Simulation summary

transition-state theory on optB88-vdW//r²SCAN+rVV10 (no better than guessing on published processes) predicts that the initial uptake of HfCl4 after the inhibitor 2,2,6,6-tetramethyl-3,5-heptanedione (enol) (100 Pa; a full layer wherever it stays) on clean W(110) vs. a-Si3N4, σ(NH2) = 4.3 nm⁻², σ(NH) = 4.3 nm⁻² (precursor partial pressure 10 Pa) (remark: r2SCAN+rVV10 missed its lab check on sticking probabilities; first steps on ideal surfaces, not a film's selectivity; one patch of a glass that a learned potential made; the limits are for a further step that takes 1 s or no time; the slab has a lower form; this approach missed its lab check on selectivity; uptake on Si3N4 may be too high; uptake on W(110) is rough) has a lower limit of log10 of the uptake rate on W(110) over that on Si3N4 (250 °C) of 19.0, a lower limit of log10 of the uptake rate on W(110) over that on Si3N4 (350 °C) of 14.1, a upper limit of log10 of the uptake rate on W(110) over that on Si3N4 (250 °C) of 20.1 and a upper limit of log10 of the uptake rate on W(110) over that on Si3N4 (350 °C) of 17.1.